First-principles data

Formula; Symmetry; Theory; Cell volume per atom [Å³/atom]
CTe2; Pnma; PET-MAD-S 1.6+D3(BJ) (machine-learned potential); 33.5
Ir7Al; Fm-3m; r2SCAN meta-GGA; 14.2